First-principles data

With LDA, we obtain for Ag4S3O3 (P1) (remark: doubtful: the gap is so narrow that the bands may be crossed or inverted) a calculated band-gap energy of 0.11 eV.
Calculations on HfSnPt3Se10 (P3m1) (at 1.5 GPa) with LDA yield a volume per atom of 20.8 Å³/atom.
With HSE06, we obtain for Ta7Pt (I4/mmm) (-1.5% uniaxial strain along [100], other dimensions held) (remark: without LO-TO splitting) an ω_max(Γ) of 200 cm-1.
Calculations on Sc2InAl2GaN6 (Pm, No. 6) with r²SCAN+D3(BJ)-ATM yield a mixing enthalpy with respect to Pm Sc2InGa3N6 and Pm Sc2InAl3N6 of 10.62 meV/atom.
Calculations on SiP (R-3m) (+2% biaxial strain in the (0001) plane, other dimensions held) with BLYP+D3 yield a strain-induced change in total energy of 9.755 meV/atom and an average in-plane normal stress (+ tensile, − compressive) of 3.383 GPa.
Calculations on SrAu2O4 (I41/a, No. 88) with PET-OMat-S (machine-learned potential) yield a directionally averaged lattice thermal conductivity κL at 300 K of 10.73 W m-1 K-1, a 300 K lattice thermal conductivity (LTC) transverse to the c axis of 10.09 W m-1 K-1, a lattice thermal conductivity in the c direction at 300 K of 12.01 W m-1 K-1 and an orientation-averaged phonon thermal conductivity at 300 K for isotopically pure material of 10.75 W m-1 K-1.
With r2SCAN, we obtain for Sc2Si2Se7 (C2/m) an average first-shell bond length around the Se site of 2.265 angstrom.
Calculations on OsGe (P213, No. 198) with r2SCAN (remark: without LO-TO splitting) yield an ω_max(Γ) of 311 cm-1.
With LDA, we obtain for InGa5PAs5 (P3m1, No. 156) a calculated band-gap energy of 0.00 eV.
With HSE06, we obtain for Rb2LiGaF6 (Fm-3m, No. 225) a calculated band-gap energy of 8.85 eV.
Calculations on IrCu8 (I4/mmm) (+0.75% uniaxial strain along [110]) with HSE06 yield a N(E) within ~0.2 eV of EF of 0.286 states/eV per atom, a strain-induced change in total energy of 0.166 meV/atom and an axial stress under uniaxial loading (tensile positive) of 0.504 GPa.
Calculations on ZrNbRu2 (P4/mmm, No. 123) with PBEsol yield a bulk modulus B0 of 224 GPa.
With RS-DDH, we obtain for NaAl2S3I (Cm, No. 8) a calculated band-gap energy of 4.30 eV.
With HSE06, we obtain for InPO4 (I41/amd) a calculated band-gap energy of 5.14 eV. Measurements on InPO4 (orthorhombic, Cmcm) find a band gap of 4.5 eV.
Calculations on ZrMoTiTe6 (R3) with rVV10 yield a magnetic moment of 0.16 μB per atom.
Calculations on HfTaN (Cmmm) with r²SCAN-L yield a volume per atom of 14.4 Å³/atom.